Computed values

r²SCAN run on BePb2S3 [Immm] finished: density = 6.585 g/cm³, mean distance to the nearest neighbour = 2.558 Å, lattice constant a = 3.647 Å, lattice constant b = 5.797 Å, lattice constant c = 12.40 Å, mean distance from the Be site to its 6 nearest neighbours = 2.540 Å